First-principles data

r²SCAN gives CuZr2GeSi3 (Cmcm, No. 63) a bulk modulus of 132 GPa.
r²SCAN+rVV10 predicts that VTi7S24 (Cm, No. 8) has a density of 3.25 g/cm³, an energy above competing phases of 2 meV/atom and a cohesive energy of 4.63 eV/atom.
r²SCAN+rVV10 predicts that BeHgTe2 (I-42d, No. 122) has a computed band gap of 1.45 eV.
r²SCAN+rVV10 (on a learned potential's structures, which DFT didn't relax again where its forces were small, with any size correction from that potential's own relaxations) gives AuPb2I7 (P-1, No. 2) a migration barrier for I by vacancies along the easiest path of 0.507 eV.
HSE06 gives KNaMg2Si4O10F2 (C2/m) a computed least direct gap of 7.27 eV.
r²SCAN predicts that the (110) surface plane of Nb8Ti7ZrSb8O48 (P1, No. 1) has a surface energy of 0.88 J/m².
r²SCAN gives the (101) surface plane of BiHg2Cs (Pnma, No. 62) (remark: perhaps lowered by a distortion) a surface energy of 0.18 J/m².
r²SCAN+U gives V5Mg8O16 (C2/m, No. 12) an energy of formation of -2.75 eV per atom.
r²SCAN gives Zr3ScBN3 (Pm-3m, No. 221) a bulk modulus of 223 GPa.
HSE06 gives Al7GaAg16B8O32 (I-4, No. 82) an energy of formation of -1.71 eV per atom.
RPBE predicts that the (100) surface of Fe7Ge3 (C2/m) has an adsorption energy of H by RPBE of -0.42 eV, an adsorption energy of N by RPBE of -0.01 eV and an adsorption energy of H less that of N by RPBE of -0.416 eV.
r²SCAN, against HSE06's band edges predicts that a sodium interstitial in Ca3SbBO3 (P63/mmc, No. 194) has a defect's donor level, below the conduction-band bottom of 0.28 eV, a defect's deepest level, from the nearer band edge of 0.28 eV and a defect's acceptor level, above the valence-band top of 2.78 eV.